Computed values

At the r2SCAN+rVV10 level, the reaction SiH2(g) → SiH2* (addition to dangling bonds; the Si atom bridges the two sites) at the two atoms of one dimer (bare Si and bare Si) on otherwise H-terminated Si(001)-(2×1) (2.36 nm² cell) shows a newly formed Si–Si bond length in the product (shorter of two) of 2.32 Å and a larger of the two new Si–Si bond distances in the product structure of 2.32 Å.